Calculated properties

According to MACE-MPA-0 (machine-learned potential), In2CoSn (P63/mmc) has a formation energy of 0.16 eV atom⁻¹.